clean Ge(100) surface with the p(2×2) buckled-dimer reconstruction, one impact of a neutral 15 eV Ar atom, incidence 0° from the normal, target 0.1 Å from the centre of the widest open gap between the top atoms, straight path 1.88 Å from Ge located 1.6 Å below the top and 0.26 Å from Ge located 3.0 Å below the top, T<sub>slab</sub> = 0 K; r²SCAN molecular dynamics (remark: one trajectory, not a mean); max. Ar depth relative to the highest host atom (positive below, negative above): 1.37 Å; minimum projectile–Ge separation during the impact: 1.81 Å; highest recoil energy among the slab's germanium atoms: 4.37 eV